Computed values

PBE run on (11-20) La3LuO6 surface (space group P3m1, #156), t_film = 7.7 Å finished: conduction band minimum below the vacuum level = 1.3 eV